DFT results

- InPS$_4$ in C2/m, No. 12: r²SCAN+rVV10 net magnetic moment μ 0.00 Bohr magnetons per atom
- boron monoselenide (BSe) in R-3m, No. 166: HSE06 computed band gap 2.65 eV